compound, case, theory, remark, log10 of the reaction rate per free site (s⁻¹) from the gas phase at 1 Torr and 200 °C, log10 of the reaction rate per free site (s⁻¹) from the gas phase at 1 Torr and 300 °C, log10 of the reaction rate per free site (s⁻¹) from the gas phase at 1 Torr and 400 °C, "log10 k for the surface reaction of the adsorbed reactant (k in s⁻¹, 100 °C)", "log10 k for the surface reaction of the adsorbed reactant (k in s⁻¹, 200 °C)", "log10 k for the surface reaction of the adsorbed reactant (k in s⁻¹, 300 °C)"
α-cristobalite SiO2(101) with a single-silanol surface concentration of 4.9 × 10¹⁴ cm⁻², "reaction O-SiCl3* + N2H4 → O-SiCl2(NHNH2)* + HCl (co-reactant's ligand exchange; following O-H* + SiCl4 → O-SiCl3* + HCl; the grafted Si is bonded to one O of the surface), periodic cell with a 1.63 nm² cross section", transition-state theory on HSE06-D3(BJ)//r²SCAN+rVV10 with a ωB97M-V cluster correction, r2SCAN+rVV10 missed its lab check on barriers; a lower path may exist; the products lie above the transition state, 2.5, 2.2, 2.0, 2.4, 4.4, 5.7